Simulation summary

- CdO (cadmium oxide) (Fm-3m): DFT-PBE mean density of states in a window of roughly ±0.2 eV centred on EF 0.044 states/eV per atom
- Sr2ZrPbS6 (P-3m1), at 4.5 gigapascals: DFT (LDA) mean density of states in a window of roughly ±0.2 eV centred on EF 0.225 states/eV per atom